Calculated properties

| compound | case | method | remark | nuclear quadrupole coupling constant C_Q of ¹⁷O [MHz] | EFG tensor asymmetry |
|---|---|---|---|---|---|
| amorphous InGaZnO4 of low density (5.24 g/cm³) | O atom (bonded to 2 In and 1 Ga at 1.82 to 2.17 Å), defect-free, quenched sample 2 | r²SCAN | such values missed their lab check; a learned potential made the glass | 5.32 | 0.20 |